crystal, space group, case, method, remark, result
Ag4Zn5, I4/mmm, -, HSE06 hybrid DFT, -, "near-Fermi-level density of states (DOS, window half-width ≈ 0.4 eV) 0.210 states/eV per atom"
SrMgCu10, No. 47, "Vac_Cu⁰ defect (site 2 of 5), periodic cell with 24 atoms", OFR2, -, "near-Fermi-level density of states (DOS, window half-width ≈ 0.4 eV) 0.343 states/eV per atom"
HfFeB4, No. 65, "C_i⁰ defect, periodic cell with 24 atoms", HSEsol, -, "near-Fermi-level density of states (DOS, window half-width ≈ 0.4 eV) 0.241 states/eV per atom"
GdNiGa, P-62m, -, GGA-PBEsol, -, "near-Fermi-level density of states (DOS, window half-width ≈ 0.4 eV) 0.712 states/eV per atom; electron spin polarization in an energy window around EF -1.22 %; maximum spin magnetic moment on a single atom 6.808 μB"
HfV8Mo3, No. 156, "Va_V⁰ defect (site 1 of 4), periodic cell with 36 atoms", r2SCAN+SOC, -, "near-Fermi-level density of states (DOS, window half-width ≈ 0.4 eV) 0.870 states/eV per atom"
Ni3GeSe4, No. 121, "Se_Ge⁰ defect, periodic cell with 32 atoms", GGA-PBEsol, -, "near-Fermi-level density of states (DOS, window half-width ≈ 0.4 eV) 0.735 states/eV per atom"
Y4SbBi3, No. 13, -, optB86b-vdW, doubtful, "near-Fermi-level density of states (DOS, window half-width ≈ 0.4 eV) 0.153 states/eV per atom"
Zr5P2S4, No. 166, -, r2SCAN+D3(BJ)-ATM, -, "near-Fermi-level density of states (DOS, window half-width ≈ 0.4 eV) 0.351 states/eV per atom"
WAl5, P6322, "Fe substituting for Al (site 2 of 3), 1 in 40", N12, -, "near-Fermi-level density of states (DOS, window half-width ≈ 0.4 eV) 0.264 states/eV per atom; electron spin polarization in an energy window around EF -0.44 %; maximum spin magnetic moment on a single atom 1.991 μB"
Ni2Cu3Al3, No. 189, "C_i⁰ defect, periodic cell with 24 atoms", r2SCAN meta-GGA, -, "near-Fermi-level density of states (DOS, window half-width ≈ 0.4 eV) 0.345 states/eV per atom"
CaCoNiGe2, No. 119, "Vac_Co⁰ defect, periodic cell with 25 atoms", HSEsol, -, "near-Fermi-level density of states (DOS, window half-width ≈ 0.4 eV) 0.347 states/eV per atom; electron spin polarization in an energy window around EF 11.36 %; total spin moment ms of the cell 5.822 μB; maximum spin magnetic moment on a single atom 1.650 μB"
TiNiSnS3, -, "Bi_Sn defect in a sheet, sublattice concentration 1/6", optB86b-vdW, -, "near-Fermi-level density of states (DOS, window half-width ≈ 0.4 eV) 0.427 states/eV per atom"